Simulation summary

Compound, Space group, Method, Mean density of states in a window of roughly ±0.2 eV centred on E_F [states/eV per atom], Drude plasma energy ħω_p averaged over directions [eV], "ħω_p,ab [eV]", Drude plasma frequency for light polarized along c [eV], Orientationally averaged ρλ figure of merit [10⁻¹⁶ Ω m²], ρλ perpendicular to the c-axis [10⁻¹⁶ Ω m²]
HfNb₂CN₂, P-3m1, GGA-PBEsol, 0.360, 7.237, 7.417, 6.865, 7.563, 7.232